RPBE+D4 predicts that P substituting for Co at the coincidence interface of Si-terminated CoSi2(111) with two sheets of graphene (interfacial area of 1.10 nm² per solute, 3:7 surface-cell matching, rotated 10.9°, strains of 0.1% and 0.1% applied to the graphene) (remark: not checked against measurements; an idealized interface, with no sites tried inside the graphene) has a segregation energy at the most stable site, relative to a substitutional site in bulk CoSi2 (negative = favorable segregation) of -1.43 eV. PBEsol ΔSCF on HSE06 geometries predicts that an N atom (bonded to 4 Si at 1.82 to 1.89 Å; 4.4 Å from the defect's centre; 1.7 Å into the amorphous Si3N4 from the interface) at an O vacancy (charge +2; 1.4 Å into the amorphous SiO2 from the interface) in a stack of SiO2-on-Si3N4 structure (remark: atoms' shifts narrowly missed their lab check; one small model of the interface) has a N 1s core-level shift with respect to the mean binding energy in the interior of a-Si3N4 without the defect of 2.36 eV, an initial-state part of ΔEB(N 1s) w.r.t. the mean EB of interior sites in amorphous Si3N4 with the defect absent of 2.25 eV and a final-state contribution to the N 1s core-level shift relative to the mean line inside defect-free amorphous Si3N4 of 0.11 eV. r2SCAN on r2SCAN+rVV10 geometries gives a Cl atom (bonded to 3 Ir of the surface) of reacted MoOCl4 (split into Cl3MoO (on Ir) and Cl (on Ir)) on clean Ir(111) surface (0.98 nm⁻² coverage) (remark: other products may be lower) a net Bader charge of the chlorine atom in the ground state of -0.34 e, a final-state partial charge on Cl from Bader analysis, including the charge of the core hole of 0.02 e and a Bader electrons gained by the adsorbate upon core-hole creation (overestimates the charge transfer) of 0.69. HSE06 on r2SCAN geometries gives an O atom (of a hydroxyl; neighbours Ga at 1.95 Å (which has 5 O), Zn at 2.03 Å (5 O), In at 2.26 Å (5 O); H at 1.009 Å; 1.01 Å from the defect) at an O vacancy holding two H (charge +2; as one H on metal and a hydroxyl; the missing O was bonded to 2 In, 1 Ga and 1 Zn; nearest metals Ga at 2.0 Å, In at 2.2 Å, Zn at 2.5 Å, In at 2.5 Å and Zn at 3.2 Å) in a-InGaZnO4 (remark: such values missed their lab check; a learned potential made the glass) a ¹⁷O quadrupole coupling constant (C_Q) of -4.12 MHz and an asymmetry parameter of the nuclear quadrupole interaction of 0.41.